gas-phase protolysis Co(Me-amd)2 + HCOOH → Co(Me-amd)(HCOO) + HMe-amd, HMe-amd: N,N'-dimethylacetamidine, Me-amd: N,N'-dimethylacetamidinate by ωB97X-D3(BJ) -> reacting Co-N bond length in reactant 1 2.03 angstrom, MBO(Co–N) for the reacting bond in the first reactant 1.08, Co partial charge in the first reactant (Hirshfeld scheme) 0.37 e, d(H–O) of the reacting bond in the second reactant 0.97 angstrom, Mayer bond order of the second reactant's reacting hydrogen–oxygen bond 0.95